crystal, symmetry, case, functional, result
ZnSnCSe, I212121, -0.75% uniaxial strain along [010], DFT (PBE), maximum distance from C to its first-shell neighbors 2.182 Å; average lateral strain 0.280 %
ZrTa2W3C6, Cm, uniaxially strained by +0.8% along [010], DFT (PBE), maximum distance from C to its first-shell neighbors 2.353 Å; average lateral strain -0.243 %
CrTiCN, Pmmm, biaxially strained by -1.2% in the (001) plane, DFT (PBE), maximum distance from C to its first-shell neighbors 2.099 Å; lattice strain Δd/d0 of the (001) planes 0.471 %
Ge2SiC, Pmm2, -, DFT (PBEsol), maximum distance from C to its first-shell neighbors 2.049 Å